compound & space group & system & method & electron affinity (EA) [eV] \\
\hline
(11-20) Zn₃SeTe₂ surface & P3m1 & 4.2-Å-thick slab & RPBE & 2.54 \\